ordered Hg0.2Zn0.8Se0.8Te0.2 (Imm2), (001) plane strained biaxially by -2.4% by DFT-r2SCAN → hole mass (harmonic mean over directions) 0.209 m_e
Mg2Zn3O5 (Imm2), +3% biaxial strain in the (010) plane, other dimensions held by DFT-PBEsol → hole mass (harmonic mean over directions) 1.204 m_e, energy relative to the unstrained cell 18.89 meV/atom, mean in-plane stress, positive in tension 8.301 GPa
SnNa4O3 (Cc), under biaxial strain of -2.4% in the (100) plane, other dimensions fixed by DFT-PBEsol → hole mass (harmonic mean over directions) 1.935 m_e, energy relative to the unstrained cell 5.824 meV/atom, mean in-plane stress, positive in tension -2.272 GPa
ordered Si0.5Ge0.5 (Cm), uniaxial [010] strain of +1.2% by DFT-PBEsol → hole mass (harmonic mean over directions) 0.142 m_e, energy relative to the unstrained cell 1.351 meV/atom, uniaxial stress, positive in tension 1.668 GPa
SnZrBa2O6 (P4/mmm), uniaxial [100] strain of +1% by DFT-PBEsol (remark: doubtful) → hole mass (harmonic mean over directions) 1.315 m_e
ordered Ba0.5Ca0.5HfO3 (Fm-3m), cell parameters taken from BaCaTi2O6 by DFT-r2SCAN (remark: doubtful) → hole mass (harmonic mean over directions) 0.556 m_e
TiSnPb2O6 (R3m) by DFT-PBEsol → hole mass (harmonic mean over directions) 0.739 m_e
ordered W0.5Mo0.5SSe (P3m1), (0001) plane strained biaxially by +0.5% by optB88-vdW → hole mass (harmonic mean over directions) 0.745 m_e
ordered CdZr0.5Ti0.5O2S (I4mm) by DFT-PBE → hole mass (harmonic mean over directions) 1.056 m_e
Al3P2As (P3m1) by DFT-r2SCAN → hole mass (harmonic mean over directions) 0.335 m_e, shear modulus (Hill average) 49.36 GPa, Young's modulus (Hill average) 124.2 GPa, elastic constant C11 160.5 GPa, elastic constant C12 52.90 GPa
Al3Sc2BN6 (P3m1), cell parameters taken from Ga2Al3BN6 by DFT-PBEsol → hole mass (harmonic mean over directions) 1.040 m_e
Ge3SiO8 (R-3), +0.8% uniaxial strain along [1-100] by PBE+D3 → hole mass (harmonic mean over directions) 0.790 m_e